First-principles data

formula, system, method, remark, lower-bound estimate of the decadic logarithm of the uptake-rate ratio of oxidised Mo to SiO2 at 250 °C, lower-bound estimate of the decadic logarithm of the uptake-rate ratio of oxidised Mo to SiO2 at 400 °C, lower-bound estimate of the decadic logarithm of the uptake-rate ratio of oxidised Mo to SiO2 at 550 °C, "upper limit of lg(R_Mo,ox/R_SiO2) at T = 250 °C", "upper limit of lg(R_Mo,ox/R_SiO2) at T = 400 °C", "upper limit of lg(R_Mo,ox/R_SiO2) at T = 550 °C"
amorphous MoO3 surface (4.1 OH nm⁻²) representing the native oxide on Mo relative to the amorphous SiO2 surface (4.1 OH nm⁻²), "initial uptake of MoCl5 with no inhibitor, precursor pressure of 10 Pa", transition-state theory on HSE06-D3(BJ)//r²SCAN+rVV10 (no better than guessing on published processes), "r2SCAN+rVV10 missed its lab check on sticking probabilities; first steps on ideal surfaces, not a film's selectivity; one patch of a glass that a learned potential made; the limits are for a further step that takes 1 s or no time; the slab has a lower form; this approach missed its lab check on selectivity; uptake on SiO2 may be too low; uptake on oxidised Mo is rough", -4.1, -3.3, -2.7, -1.7, -1.5, -1.2